Simulation summary

Compound  Symmetry  Case  Functional  Distance from the La atom to its nearest neighbour, Ge (charge +1) [Å]  Displacement of the La atom from the lattice site (charge +1) [Å]  Distance from the La atom to its nearest neighbour, Si (charge 0) [Å]  Displacement of the La atom from the lattice site (charge 0) [Å]  Distance from the La atom to its nearest neighbour, Si (charge -1) [Å]  Displacement of the La atom from the lattice site (charge -1) [Å]
GeSi₃  P4̄m2  lanthanum incorporated on the silicon sublattice, ordered alloy, Wyckoff position 2g with 2 Si and 2 Ge neighbors at an average distance of 2.38 Å  HSE06 hybrid DFT  2.81  1.06  2.91  1.00  2.82  1.09